DFT results

| compound | case | method | remark | result |
|---|---|---|---|---|
| a-InGaZnO4 (cooling rate 270 K/ps) | In atom (bonded to 5 O; 3.05 Å from the defect) at interstitial H (charge +1; as a hydroxyl; nearest metals Zn at 2.4 Å, Zn at 2.5 Å, Ga at 2.6 Å, In at 2.8 Å and Zn at 2.8 Å) | r2SCAN | not checked against measurements; a learned potential made the glass; includes a lasting rearrangement of the glass; without the cell's charged background, about 0.2 eV higher per unit of positive charge; with the core hole its sign may differ | initial-state In 1s binding-energy shift (relative to its element's mean in the defect-free film) 0.40 eV; initial-state In 1s binding-energy shift (relative to the same atom without the defect) 0.11 eV |
| amorphous phase of In-Ga-Zn-O with 4:1:1 cation stoichiometry | In atom (bonded to 5 O; 2.26 Å from the defect) at interstitial H (charge +1; as a hydroxyl; nearest metals In at 2.3 Å, In at 2.6 Å, Zn at 2.6 Å, In at 2.6 Å and In at 2.8 Å) | r2SCAN | not checked against measurements; a learned potential made the glass; without the cell's charged background, about 0.2 eV higher per unit of positive charge; with the core hole its sign may differ | initial-state In 1s binding-energy shift (relative to its element's mean in the defect-free film) 0.20 eV; initial-state In 1s binding-energy shift (relative to the same atom without the defect) 0.37 eV |
| amorphous ternary oxide containing indium and zinc in a mole ratio of 5 to 1 | In atom (bonded to 4 O; 3.46 Å from the defect) at an O vacancy (charge 0; the missing O was bonded to 4 In; nearest metals In at 2.0 Å, In at 2.1 Å, In at 2.3 Å, In at 2.4 Å and In at 3.5 Å) | r2SCAN | not checked against measurements; a learned potential made the glass; it may ionize in a larger cell; with the core hole its sign may differ | initial-state In 1s binding-energy shift (relative to its element's mean in the defect-free film) 0.48 eV; initial-state In 1s binding-energy shift (relative to the same atom without the defect) 0.09 eV |
| amorphous phase of In-Ga-Zn-O with 2:1:3 cation stoichiometry | In atom (bonded to 5 O; 3.75 Å from the defect) at an O vacancy holding one H (charge -1; as H on metal; the missing O was bonded to 1 In, 2 Ga and 1 Zn; nearest metals Ga at 1.3 Å, In at 1.7 Å, Zn at 2.7 Å, Ga at 3.1 Å and Zn at 3.3 Å) | r2SCAN | not checked against measurements; a learned potential made the glass; metals trap two of the electrons, and in HSE06 such forms are almost never as stable as charge +1; without the cell's charged background, about 0.2 eV higher per unit of positive charge; with the core hole its sign may differ | initial-state In 1s binding-energy shift (relative to its element's mean in the defect-free film) -0.08 eV; initial-state In 1s binding-energy shift (relative to the same atom without the defect) -0.39 eV |
| amorphous In-Ga-Zn oxide (In:Ga:Zn = 2:1:1) | In atom (neighbours O at 2.04, 2.08, 2.10 and 2.34 Å; H at 1.88 Å; nearest metal Ga at 3.14 Å; 1.88 Å from the defect) at an O vacancy holding two H (charge +2; as one H on metal and a hydroxyl; the missing O was bonded to 4 In; nearest metals In at 2.0 Å, In at 2.3 Å, In at 2.4 Å, In at 2.7 Å and In at 3.6 Å) | r2SCAN | not checked against measurements; a learned potential made the glass; without the cell's charged background, about 0.2 eV higher per unit of positive charge; with the core hole its sign may differ | initial-state In 1s binding-energy shift (relative to its element's mean in the defect-free film) 0.31 eV; initial-state In 1s binding-energy shift (relative to the same atom without the defect) 0.45 eV |
| amorphous phase of In-Ga-Zn-O with 5:1:3 cation stoichiometry | In atom (with a share of the trapped electrons; neighbours O at 2.14, 2.18 and 2.20 Å; nearest metal In at 2.84 Å; 4.04 Å from the defect) at interstitial H (charge -1; as a hydroxyl; nearest metals Zn at 2.5 Å, Zn at 2.6 Å, Zn at 2.6 Å, In at 2.9 Å and In at 2.9 Å) | r2SCAN | not checked against measurements; a learned potential made the glass; metals trap two of the electrons, and in HSE06 such forms are almost never as stable as charge +1; includes a lasting rearrangement of the glass; without the cell's charged background, about 0.2 eV higher per unit of positive charge; with the core hole its sign may differ | initial-state In 1s binding-energy shift (relative to its element's mean in the defect-free film) 0.60 eV; initial-state In 1s binding-energy shift (relative to the same atom without the defect) 0.45 eV |
| amorphous ternary oxide containing indium and gallium in a mole ratio of 1 to 2 | In atom (bonded to 6 O; 3.87 Å from the defect) at interstitial H (charge -1; as H on metal; nearest metals In at 1.8 Å, Ga at 1.9 Å, Ga at 3.2 Å, In at 3.3 Å and Ga at 3.7 Å) | r2SCAN | not checked against measurements; a learned potential made the glass; usually not the lowest form at this charge; without the cell's charged background, about 0.2 eV higher per unit of positive charge; with the core hole its sign may differ | initial-state In 1s binding-energy shift (relative to its element's mean in the defect-free film) -0.21 eV; initial-state In 1s binding-energy shift (relative to the same atom without the defect) 0.00 eV |
| amorphous phase of In-Ga-Zn-O with 3:1:2 cation stoichiometry | In atom (bonded to 5 O; 2.84 Å from the defect) at an O vacancy holding one H (charge -1; as H on metal; the missing O was bonded to 2 In and 2 Zn; nearest metals In at 1.3 Å, In at 1.7 Å, In at 2.8 Å, Zn at 3.8 Å and Ga at 3.8 Å) | r2SCAN | not checked against measurements; a learned potential made the glass; metals trap two of the electrons, and in HSE06 such forms are almost never as stable as charge +1; without the cell's charged background, about 0.2 eV higher per unit of positive charge; with the core hole its sign may differ | initial-state In 1s binding-energy shift (relative to its element's mean in the defect-free film) 0.01 eV; initial-state In 1s binding-energy shift (relative to the same atom without the defect) 0.03 eV |
| amorphous In-Ga-Zn oxide (In:Ga:Zn = 4:2:3) | In atom (bonded to 6 O; 3.96 Å from the defect) at an O vacancy holding one H (charge +1; as H on metal; the missing O was bonded to 1 In, 1 Ga and 1 Zn; nearest metals Ga at 1.8 Å, In at 2.1 Å, Zn at 2.4 Å, In at 3.2 Å and Zn at 3.3 Å) | r2SCAN | not checked against measurements; a learned potential made the glass; without the cell's charged background, about 0.2 eV higher per unit of positive charge; with the core hole its sign may differ | initial-state In 1s binding-energy shift (relative to its element's mean in the defect-free film) -0.25 eV; initial-state In 1s binding-energy shift (relative to the same atom without the defect) 0.14 eV |
| amorphous ternary oxide containing indium and zinc in a mole ratio of 1 to 1 | In atom (bonded to 6 O; 2.74 Å from the defect) at an O vacancy holding two H (charge +2; as one H on metal and a hydroxyl; the missing O was bonded to 4 In; nearest metals In at 2.0 Å, In at 2.1 Å, In at 2.4 Å, In at 2.6 Å and In at 3.5 Å) | r2SCAN | not checked against measurements; a learned potential made the glass; without the cell's charged background, about 0.2 eV higher per unit of positive charge; with the core hole its sign may differ | initial-state In 1s binding-energy shift (relative to its element's mean in the defect-free film) 0.11 eV; initial-state In 1s binding-energy shift (relative to the same atom without the defect) 0.15 eV |
| amorphous In2O3 | In atom (bonded to 5 O; to 6 O without the defect; 2.52 Å from the defect) at an O vacancy holding one H (charge +1; as H on metal; the missing O was bonded to 4 In; nearest metals In at 1.9 Å, In at 2.2 Å, In at 2.3 Å, In at 2.5 Å and In at 3.7 Å) | r2SCAN | not checked against measurements; a learned potential made the glass; without the cell's charged background, about 0.2 eV higher per unit of positive charge; with the core hole its sign may differ | initial-state In 1s binding-energy shift (relative to its element's mean in the defect-free film) 0.46 eV; initial-state In 1s binding-energy shift (relative to the same atom without the defect) 0.19 eV |
| amorphous In-Ga oxide (In:Ga = 1:1) | In atom (neighbours O at 2.03, 2.06, 2.15, 2.17 and 2.21 Å; nearest metal Ga at 3.17 Å), defect-free, quenched sample 1 | r2SCAN | not checked against measurements; a learned potential made the glass | initial-state In 1s binding-energy shift (relative to its element's mean in the defect-free film) -0.09 eV |
| amorphous In-Ga-Zn oxide (In:Ga:Zn = 3:1:1) | In atom (bonded to 6 O; 3.96 Å from the defect) at interstitial H (charge -1; as H on metal; nearest metals Zn at 1.7 Å, In at 1.9 Å, Zn at 2.5 Å, Ga at 3.0 Å and In at 3.1 Å) | r2SCAN | not checked against measurements; a learned potential made the glass; usually not the lowest form at this charge; without the cell's charged background, about 0.2 eV higher per unit of positive charge; with the core hole its sign may differ | initial-state In 1s binding-energy shift (relative to its element's mean in the defect-free film) 0.09 eV; initial-state In 1s binding-energy shift (relative to the same atom without the defect) -0.03 eV |